DFT results

* hydroxylated monoclinic-phase ZrO2(001) at 7.5 bridging OH per nm², reaction O-Ti(NMe2)3* + H2O → O-Ti(NMe2)2(OH)* + HNMe2 (co-reactant's ligand exchange; following O-H* + Ti(NMe2)4 → O-Ti(NMe2)3* + HNMe2; the grafted Ti is bonded to two O and one OH of the surface), lateral cell size 1.07 nm²: r2SCAN+rVV10 vacuum-aligned highest occupied eigenvalue of the initial slab -4.86 eV, lowest unoccupied energy level of the starting slab with respect to vacuum -2.34 eV, Δμ_⊥ per cell (TS minus unreacted surface, positive toward vacuum) -0.11 e Å
* the gas-phase protolysis MoOCl3 + HCOOH → MoO(HCOO)Cl2 + HCl: transition-state theory with Eckart tunneling on PBE0-D3(BJ)//ωB97X-D3(BJ) (remark: the same calculation in ωB97M-V missed its lab check on rates; overstated, as the saddle lies below the reactants) log10 of the high-pressure-limit rate constant (cm³ molecule⁻¹ s⁻¹) at 100 °C -15.1, log10 of the high-pressure-limit rate constant (cm³ molecule⁻¹ s⁻¹) at 200 °C -15.2, log10 of the high-pressure-limit rate constant (cm³ molecule⁻¹ s⁻¹) at 300 °C -15.1, log10 of the high-pressure-limit rate constant (cm³ molecule⁻¹ s⁻¹) at 400 °C -15.1
* cubic In2O3, point defect Fe_{In}, indium site with S6 site symmetry, charge +1, 4 unpaired electrons, no scattering by free carriers, 1e20 defects per cm³: HSE06 (partly with r2SCAN force constants) + T-matrix and Boltzmann transport (remark: the same calculation in r2SCAN missed its lab check on dopants that give free carriers; the defect's scattering is probably a little low; leaves out scattering by the defect's spin or reorientation; the change in the bonds probably reaches beyond the atoms calculated) relative lowering of the 300 K lattice thermal conductivity 8.5 %, defect-induced thermal resistivity at room temperature 7.3 m K/kW
* zinc-blende GaAs, O_{As}-Se_{As} pair, charge +1, spin 1/2, about Cs symmetry, nucleus: As with 4 Ga at 2.43 to 2.46 Å, 6.32 Å from the atom with the most spin: r2SCAN on HSE06 geometries (remark: this charge is never the stable one; the isotropic part lacks core polarization; in a test radical the isotropic part was over 25% off the all-electron value) isotropic part of the ⁷⁵As hyperfine interaction 18.3 MHz, axial hyperfine interaction parameter b for ⁷⁵As (where A∥ = a + 2b) 5.04 MHz
* a Si dangling bond (backed by one Ge, one O and one Si) near the interface of SiO2 on Si0.5Ge0.5(001) strained to Si, 0.7 Å into the Si0.5Ge0.5 from interface 2, total charge 0, reaction: Si• + HF → Si-F + H: r2SCAN+rVV10 (remark: one path at one site in one model; the released atom ends up bonded, not free; an end point may not be fully relaxed; more than one step, with one saddle converged; not checked against measurements) apparent activation energy relative to the separated neutral dangling bond and gas-phase HF 0.31 eV
* bare Ta(110), N atom (bonded to 2 C and Hf, and to Ta of the surface; one of 2 alike) of intact adsorbed HfCp(NMe2)3, coverage 0.81 per nm²: r2SCAN ΔSCF on r2SCAN+rVV10 geometries (remark: not checked against measurements; partly dissociated, with a bond stretched by over 18%) core-level N 1s binding-energy shift (relative to N bonded to 2 C and Hf in gaseous HfCp(NMe2)3, a mean over 3 such atoms, after adding the adsorbate-free surface's work function) 0.72 eV, initial-state part of the N 1s shift (relative to N bonded to 2 C and Hf in gaseous HfCp(NMe2)3, a mean over 3 such atoms, after adding the adsorbate-free surface's work function) 2.72 eV, final-state (screening) part of the N 1s shift (relative to N bonded to 2 C and Hf in gaseous HfCp(NMe2)3, a mean over 3 such atoms, after adding the adsorbate-free surface's work function) -2.00 eV
* a-SiO2 (4.1 OH/nm²), band of the rock of CH3 bonded to C (mixed with the C-C stretch of CH2 bonded to C and Si; wag of CH2 bonded to C and Si; the lower in wavenumber of 2 such; one mode per cell) at the reacting site before the step O-H* + O-Si(nPr)Cl2* → (O)2Si(nPr)Cl* + HCl (earlier: Si(nPr)Cl3 binds at O-H and loses Cl as HCl), A_cell = 1.5 nm²: rev-vdW-DF2 (remark: such values missed their lab check in r2SCAN+rVV10; one small patch, and a learned potential made the glass) vibrational frequency in the harmonic approximation 1049 cm⁻¹
* pristine α-Al2O3(1-102), etch step *OH + *OH → *O + H2O(g) (H2O forming from OH and a neighbouring OH; once the site has reacted with 2 HBr), 1.22 nm² slab model: r2SCAN+rVV10 (remark: the initial surface may have a lower form) zero-point vibrational energy correction to the barrier -0.12 eV, zero-point correction to the reaction energy to the separated products -0.13 eV
* gaseous TiCl3(py), name: trichloro(pyridine)titanium: ωB97M-V//ωB97X-D3(BJ) (remark: not checked against measurements) adiabatic IP 7.14 eV
* zinc-blende SiGe, point defect Re_{Si}, atomically ordered alloy, global-minimum geometry for each charge state q: HSE06 (remark: not checked against measurements) transition level ε(+1/0) measured from the VBM 0.04 eV, pressure coefficient of ε(+1/0) − E_V -9 meV/GPa, shift per unit pressure of the (+1/0) trap depth measured from the conduction band edge, E_C − E_T -8 meV/GPa
* antipolar orthorhombic (Pbca) ZrO2 with Ge on 3.12% of the cation sites and Ce on 3.12% of the cation sites, stress-free, one quasi-random Zr30GeCeO64 cell: HSE06 on r2SCAN+rVV10 geometries (remark: not checked against measurements) calculated bandgap (counting any defect levels) 4.07 eV
* Hf2Si2O5N2 glass, reaction Hf-O + H2 → Hf-H + H-O of one molecule with one Hf-O bond, arithmetic mean across 3 typical bonds: r2SCAN on r2SCAN+rVV10 geometries (remark: the same calculation in r2SCAN+rVV10 missed its lab check on reaction energies; a learned potential made the glass; the search is unsure in glasses with a metal; at some sites the attacked bond doesn't fully break; at some sites the search may have missed a lower form) energy change on reaction, starting from the free gas and the gas-free glass (negative when favoured) 1.88 eV
* H-loss step CH3C(O)CHCCH2* → CH3C(O)CHCCH* + H* on the ScSi(010) slab (Sc/Si-terminated, bulk cell edges c < a < b): rev-vdW-DF2 (remark: this method missed its lab check) intrinsic activation energy of the surface step, from the adsorbed reactant 0.91 eV, saddle-point energy with respect to the gaseous reactant -2.80 eV
* cassiterite (SnO2), point defect Os_{Sn}, charge +1, spin 3/2, about D2h symmetry, nucleus: Os with 6 O at 1.96 to 1.98 Å, part of the defect and with the most spin: PBEsol on HSE06 geometries (remark: transition-metal guests' couplings missed their lab check; the orbital term is left out, and may be large; the isotropic part lacks core polarization) axial part b of the ¹⁸⁹Os hyperfine interaction (A∥ = a_iso + 2b) 3.07 MHz
* monoclinic As2Se3 [P21/c], point defect Bi_{Se}, 4e Wyckoff site, 2 As neighbours, mean distance 2.45 Å: HSE06 nearest-neighbour Bi–As distance, charge state -1 2.75 Å, off-centre displacement of the Bi atom at charge -1 0.49 Å
* amorphous Ga-Zn oxide (Ga:Zn = 2:1), O atom (neighbours Ga at 1.81 Å (which has 4 O), Zn at 1.84 Å (4 O), Zn at 1.95 Å (4 O)), defect-free, quenched sample 5, 1 eV broadening, energy scale calibrated to ZnO's measured peak: r2SCAN with half a core hole (remark: not checked against measurements; a learned potential made the glass) O K-edge XAS peak cross-section (1st of 3 peaks) 1.30 Mb, peak absorption cross section at the oxygen K edge (2nd peak out of 3) 0.61 Mb, σ_peak (O K-edge XAS, peak 3 of 3) 0.52 Mb